DFT results

## rhombohedral Na$_{3}$Ag$_{3}$As$_{2}$ (R-3m, #166)
AM05 results
heat of formation: -0.25 eV atom⁻¹

## hexagonal W$_{2}$MoS$_{6}$ (P-6m2, #187)
r²SCAN+D3(BJ) results
heat of formation: -1.01 eV atom⁻¹

## trigonal FeMnCo$_{2}$Ni$_{8}$ (P-31m, #162)
PBEsol+DMFT results
max. long-lived d moment (PM state): 3.206 μB
maximum short-time (τ = 0) d-shell moment: 3.454 μB

## trigonal Pb$_{4}$CGe$_{3}$ (P3m1, #156)
hybrid DFT (HSE06) results
theoretical electronic band gap: 0.00 eV

## LaMnSiN (P4/nmm), -2.4% uniaxial strain along [001]
DFT (LDA) results
theoretical electronic band gap: 0.00 eV

## In2CF2 (R-3m)
SevenNet-l3i5+D3(BJ) (machine-learned potential) results
G$_{Hill}$: 29.74 GPa
E$_{VRH}$: 76.95 GPa
C11: 169.9 GPa
C12: 72.28 GPa
C13: 34.80 GPa
C33: 52.09 GPa

## tetragonal TiZnIn$_{2}$ (P4/mmm, #123)
optB86b-vdW results
average DOS within approximately ±0.2 eV of the Fermi level: 0.349 states/eV per atom
average band velocity magnitude at E$_{F}$: 5.650 10⁵ m/s

## rhombohedral ordered Ge$_{0.5}$Si$_{0.5}$C (R3m, #160)
rev-vdW-DF2 results
theoretical electronic band gap: 0.41 eV